Ca6Mn5TiO18 (space group P21/c) | r2SCAN+U | density: 4.51 g/cm³ | signed distance to the hull of all other phases (positive above): 7 meV per atom
MoP2O6 (space group C2/c) | r2SCAN+U | density: 3.24 g/cm³ | signed distance to the hull of all other phases (positive above): 148 meV per atom
rhombohedral Bi (space group R-3m, no. 166) | r2SCAN+rVV10 | density: 9.77 g/cm³ | cohesive energy: 2.55 eV per atom | DOS(E_F): 0.075 per eV per atom [measured: density = 9.807 g/cm³ (293 K), cohesive energy = 50 kcal/mol (298 K)]
NaGdAg3Ir3(SO4)8 (space group C2, no. 5) | r2SCAN meta-GGA | density: 5.07 g/cm³ | signed distance to the hull of all other phases (positive above): 31 meV per atom | cohesive energy: 4.45 eV per atom
Cs2Sr2Nb3O10 (space group I4/mmm, no. 139) | r2SCAN+rVV10 | density: 5.70 g/cm³ | signed distance to the hull of all other phases (positive above): -21 meV per atom | cohesive energy: 6.19 eV per atom | DOS(E_F): 0.10 per eV per atom
La2Hf3NTe2 (space group I4/mmm) | r2SCAN meta-GGA | density: 9.04 g/cm³ | cohesive energy: 5.82 eV per atom | DOS(E_F): 0.449 per eV per atom
GaTe (space group R3m, no. 160) | r2SCAN+rVV10 | density: 5.40 g/cm³ | signed distance to the hull of all other phases (positive above): -83 meV per atom | cohesive energy: 3.18 eV per atom [measured: GaTe (monoclinic, C2/m): density = 5.44 g/cm³]
V2Mo2O11 (space group Cc, no. 9) | r2SCAN meta-GGA | density: 3.96 g/cm³ | signed distance to the hull of all other phases (positive above): 22 meV per atom | cohesive energy: 5.70 eV per atom
ScMg2Ni (space group Cmcm, no. 63) | r2SCAN meta-GGA | density: 3.33 g/cm³ | signed distance to the hull of all other phases (positive above): 66 meV per atom | cohesive energy: 3.20 eV per atom | DOS(E_F): 0.69 per eV per atom
CsLa(CO3)2 (space group C2/c) | r2SCAN meta-GGA | density: 4.12 g/cm³ | signed distance to the hull of all other phases (positive above): 7 meV per atom | cohesive energy: 5.98 eV per atom
PaPo2 (space group P-3m1, no. 164) | r2SCAN+D4 | density: 8.68 g/cm³ | signed distance to the hull of all other phases (positive above): 29 meV per atom
Mo3GaSi5 (space group P2, no. 3) | r2SCAN meta-GGA | density: 6.76 g/cm³ | signed distance to the hull of all other phases (positive above): 15 meV per atom | cohesive energy: 5.20 eV per atom | DOS(E_F): 0.28 per eV per atom